Calculated properties

When a (100)-oriented surface of BaZn₃Ga (space group I4mm) (9.0 Å thick film) is calculated with HSE12s, the E_vac − EF is 3.39 eV.
We ran optB88-vdW on the (010) surface of CsRbTlSb (space group Imm2) (6.2 Å film) (remark: doubtful: it includes the strain energy of another functional's geometry) and found that its surface energy is 0.23 J/m².
We ran SevenNet-l3i5 (machine-learned potential) on Zr₄In₂N (space group I4₁/amd) and found that its lowest zone-center optical phonon frequency (negative if imaginary) is 47.94 1/cm.
We ran DFT-r2SCAN on Ta₃Nb₅W₆ (space group Amm2) and found that its cell volume per atom is 17.0 Å^3/atom.